Computed values

When SnGa<sub>5</sub>La<sub>3</sub>O<sub>14</sub> in P321, no. 150 is calculated with DFT-r2SCAN, the mass per unit volume is 6.00 g/cc, the E<sub>compound</sub> − E<sub>competing</sub> phases is -3 meV per atom and the cohesive energy E<sub>c</sub> is 5.65 eV atom⁻¹.
When SnInY in Cmcm, no. 63 is calculated with DFT-r2SCAN, the mass per unit volume is 6.79 g/cc, the cohesive energy E<sub>c</sub> is 3.83 eV atom⁻¹ and the DOS at the Fermi level is 0.46 per eV per atom.
We ran r2SCAN+rVV10 on RbZnBr3 in Cmc21 and found that its mass per unit volume is 4.04 g/cc, its E<sub>compound</sub> − E<sub>competing</sub> phases is 9 meV per atom and its cohesive energy E<sub>c</sub> is 2.82 eV atom⁻¹.
We ran DFT-r2SCAN on TaSc<sub>2</sub>B<sub>6</sub> in P6/mmm, no. 191 and found that its mass per unit volume is 6.49 g/cc, its E<sub>compound</sub> − E<sub>competing</sub> phases is -24 meV per atom, its cohesive energy E<sub>c</sub> is 6.86 eV atom⁻¹ and its DOS at the Fermi level is 0.17 per eV per atom.